| Compound | Symmetry | Functional | Mean atomic volume [Å3/atom] |
|---|---|---|---|
| Sc₆As₂PS₃ | No. 12 | LDA | 17.7 |
| CaS3 | Aea2 | LDA | 20.4 |